At the r2SCAN meta-GGA level, the 108 O atoms in a-InGaO (In:Ga = 3:1) (melt-quench model no. 7, without defects) (remark: such values missed their lab check; a learned potential made the glass) shows a mean absolute ¹⁷O NQCC (C_Q) over all O nuclei of 3.53 MHz, an average absolute ¹⁷O NQCC (C_Q) across the 46 sites bonded to 3 metal cations of 4.74 MHz and an average absolute ¹⁷O NQCC (C_Q) across the 61 sites bonded to 4 metal cations of 2.63 MHz.